Simulation summary

RbLuHf2O6 in Pmc21, No. 26 by r²SCAN+rVV10 => net magnetization 0.0 μB/atom
KLiMoO4 in Cc by DFT (r2SCAN) => net magnetization 0.0 μB/atom
WNiB in Pnma, No. 62 by DFT (r2SCAN) => net magnetization 0.0 μB/atom
ScReC2 in R3m, No. 160 by DFT (r2SCAN) => net magnetization 0.0 μB/atom
Lu2O2Se (lutetium oxyselenide) in P-3m1, No. 164 by r²SCAN+rVV10 => net magnetization 0.0 μB/atom
NaMn2HS2 in I4mm, No. 107 by DFT (r2SCAN) => net magnetization 0.0 μB/atom
Hf4Sb2H in I4/mmm by DFT (r2SCAN) => net magnetization 0.0 μB/atom
NaNbN2 in I41/amd by DFT (r2SCAN) => net magnetization 0.0 μB/atom